First-principles data

| Compound | Space group | Theory | Remark | Energy of mixing from AgBr and AgCl in the Fm-3m structure [meV/atom] |
|---|---|---|---|---|
| Ag4BrCl3 | #221 | r2SCAN | doubtful: it includes the strain energy of another functional's geometry | 4.482 |
| Ag2BrCl | #123 | RPBE | doubtful: it includes the strain energy of another functional's geometry | 2.884 |